DFT results

With r2SCAN, we obtain for ZrAuIn (space group P-62m, no. 189) a V/N of 20.4 Å3/atom.
Calculations on NaNbN2 (space group R-3m, no. 166) with r2SCAN yield a V/N of 11.9 Å3/atom.